Computed values

When Zn2GaAl3O8 [R-3m] is calculated with TM (remark: doubtful: it includes the strain energy of another functional's geometry), the E_f is -2.50 eV atom⁻¹.
We ran r2SCAN+rVV10 on CuAuV2O6 [R3] (remark: doubtful: it relaxed to a cell whose proportions differ from the given one's by over 8%) and found that its E_f is -1.72 eV atom⁻¹.
When BaCu2P4 [I4/mmm] is calculated with DFT (LDA) (remark: doubtful: it includes the strain energy of another functional's geometry), the E_f is -0.49 eV atom⁻¹.
We ran MACE-MPA-0 (machine-learned potential) on Ag2Cu2TiS4 [I-42m] and found that its E_f is -0.56 eV atom⁻¹.
We ran r2SCAN+D3(BJ) on LaYO3 [P2/m] (remark: doubtful: it includes the strain energy of another functional's geometry) and found that its E_f is -3.78 eV atom⁻¹.
When MgAu5As [P4/mmm] is calculated with hybrid DFT (HSE06), the E_f is -0.14 eV atom⁻¹.
We ran DFT (r2SCAN) on SrCu2SiSe4 [I-42m] and found that its E_f is -0.84 eV atom⁻¹.
When VIr [Cmcm] is calculated with OFR2, the E_f is -0.56 eV atom⁻¹.
We ran RPA@PBEsol on ZrTaRu2 [P4/mmm] (remark: doubtful: it includes the strain energy of another functional's geometry) and found that its E_f is -0.50 eV atom⁻¹.
We ran hybrid DFT (HSE06) on ZnO [P63/m] (remark: doubtful: it includes the strain energy of another functional's geometry) and found that its E_f is -1.47 eV atom⁻¹. Experiment gives ZnO (P63mc) a formation enthalpy of -348.28 kJ/mol (298.15 K).
When W3MoS7O [Pm] is calculated with rVV10, the E_f is -1.02 eV atom⁻¹.
We ran r2SCAN-L on Hf3TiCN3 [Pmm2] and found that its E_f is -1.71 eV atom⁻¹.
We ran DFT (PBEsol) on Ta2W5 [R-3m] and found that its E_f is -0.10 eV atom⁻¹.
We ran hybrid DFT (HSE06) on LuYTa2O8 [P2] and found that its E_f is -3.38 eV atom⁻¹.
We ran DFT (LDA) on MgPt5 [Cmmm] (remark: doubtful: it includes the strain energy of another functional's geometry) and found that its E_f is -0.40 eV atom⁻¹.
We ran MS2 on L10 MnNi and found that its E_f is -0.18 eV atom⁻¹.
When Sc2NiSb [Amm2] is calculated with DFT (LDA), the E_f is -0.71 eV atom⁻¹.
When Ba3Hf2TiP6 [C2/m] is calculated with DFT (r2SCAN), the E_f is -1.24 eV atom⁻¹.
We ran hybrid DFT (HSE06) on Ba2Co3S5 [Cmmm] (remark: not the ground state) and found that its E_f is -1.18 eV atom⁻¹.
We ran DFT (LDA) on H2Sb2ZrO6 [P-3m1] (remark: doubtful: it relaxed to a cell whose proportions differ from the given one's by over 8%) and found that its E_f is -1.46 eV atom⁻¹.
When V4GaSnC2 [P-6m2] is calculated with RPA@r2SCAN, the E_f is -0.46 eV atom⁻¹.
We ran PET-MAD-S 1.6 (machine-learned potential) on GaB2NP2 [P3m1] and found that its E_f is -0.53 eV atom⁻¹.
We ran TM on SrAg2Sn2 [I4/mmm] and found that its E_f is -0.39 eV atom⁻¹.
When CdZnTe2 [R3m] is calculated with DFT (LDA) (remark: doubtful: it includes the strain energy of another functional's geometry), the E_f is -0.33 eV atom⁻¹.
When Ga3Al4As7 [R3m] is calculated with DFT (PBEsol), the E_f is -0.38 eV atom⁻¹.
When Hg5S3Te2 [I-4m2] is calculated with DFT (PBEsol), the E_f is -0.15 eV atom⁻¹.
We ran DFT (LDA) on ZrSiC2 [P63mc] (remark: doubtful: it includes the strain energy of another functional's geometry) and found that its E_f is 0.00 eV atom⁻¹.
We ran SOGGA on CdAgCu [I4mm] and found that its E_f is 0.02 eV atom⁻¹.
When RuPdZn2 [P4/mmm] is calculated with MS-B86bl, the E_f is -0.19 eV atom⁻¹.
When BaSr2CaTe4 [P2/m] is calculated with DFT (PBEsol), the E_f is -1.71 eV atom⁻¹.
When BaSrAg2Ga2 [P-3m1] is calculated with r2SCAN+SOC, the E_f is -0.35 eV atom⁻¹.
We ran SevenNet-0 (machine-learned potential) on AuAsO4 [C2/c] and found that its E_f is -0.74 eV atom⁻¹.